Within GGA-PBEsol, the (10-10) surface of NbMo2 [P-3m1] (7.7 Å film) is found to have a WF of 4.12 eV.

A neutral missing Y atom in hexagonal Ru₃YB₂ [P6/mmm] (relative to the pure elements, supercell of 36 atoms) was studied in MACE-MPA-0 (machine-learned potential), where its defect formation energy equals 3.42 eV.

I substituting for Te in trigonal Ga₂In₂Se₃Te [P3m1] (1 out of 4) was studied in PBE+D3(BJ), where its a-axis lattice constant equals 3.990 Å, its unit-cell parameter c equals 16.57 Å, its average distance from the dopant site to its 3 nearest neighbors equals 2.815 Å and its ΔV/V (per-atom volumes) equals 0.144 %.

Within optB88-vdW, trigonal Si₂CGe (11-20) [P3m1] (6.9 Å thin film) (remark: doubtful: the gap is so narrow that the bands may be crossed or inverted) is found to have a theoretical bandgap energy of 0.14 eV.

Within GGA-PBE, zinc blende germanium carbide is found to have a density of 5.715 g cm⁻³, an average nearest-neighbour interatomic distance of 1.999 Å, a C–neighbour distance averaged over the 4 closest atoms of 1.999 Å and a Ge–neighbour distance averaged over the 4 closest atoms of 1.999 Å.

Within GGA-PBE, trigonal HgGeNAs (11-20) [P3m1] (3.9 Å thin film) is found to have an ionisation energy of 5.18 eV.

HfSTe [P3m1] was studied in rev-vdW-DF2, where its near-Fermi-level density of states (DOS, window half-width ≈ 0.2 eV) equals 0.167 states/eV per atom and its average band velocity magnitude at EF equals 3.466 10⁵ m/s.

B2 MoW (110) (17.9 Å thin film) was studied in LDA, where its near-Fermi-level density of states (DOS, window half-width ≈ 0.2 eV) equals 0.657 states/eV per atom.

zinc blende SiGe (110) (hydrogen-terminated film, 3.9 Å thick) was studied in GGA-PBEsol, where its theoretical bandgap energy equals 2.09 eV. Experiment gives Si0.5Ge0.5 (alloy, amorphous) an optical gap of 1.45 eV (film, hydrogenated a-Si,Ge:H, about 50 at.% Ge, glow discharge, Tauc plot).

Within PBE+D3(BJ), a two-dimensional (2D) nanosheet of rhombohedral GaInS₂ [R3m] (thickness of 4 layers) is found to have a hole conductivity effective mass (directional harmonic mean) of 3.600 mₑ.

Within rev-vdW-DF2, the (11-20) surface of rhombohedral Al4C3 [R-3m] (5.0 Å film) (remark: doubtful: it includes the strain energy of another functional's geometry) is found to have an E_surf of 2.18 J/m².

trigonal BiAl₃AsSb (11-20) [P3m1] (8.6 Å thin film) was studied in HSE, where its conduction band minimum below the vacuum level equals 3.82 eV.

Within GGA-PBE, trigonal NbTa₂Li₆O₆ [P-31m] (remark: doubtful: it includes the strain energy of another functional's geometry) is found to have an E_mix (ref. Li₂TaO₂ and Li₂NbO₂, both P-3m1) of -1.118 meV atom⁻¹.

A two-dimensional (2D) nanosheet of monoclinic BiSbS₃ [Cm] (thickness of 2 layers) was studied in HSE06@PBE (remark: doubtful), where its conduction band minimum below the vacuum level equals 5.11 eV.

Pb substituting for Sn (site 2 of 5) in monoclinic Sn₂Na [C2/m] (1 out of 16) was studied in LDA (remark: doubtful), where its near-Fermi-level density of states (DOS, window half-width ≈ 0.4 eV) equals 0.194 states/eV per atom.

Within r²SCAN, a two-dimensional (2D) nanosheet of β-divanadium pentoxide [P2₁/m] (layer number N = 1) is found to have a conduction band minimum below the vacuum level of 7.30 eV. In experiments on V2O5 (Pmmn), the electron affinity is 6.46 eV.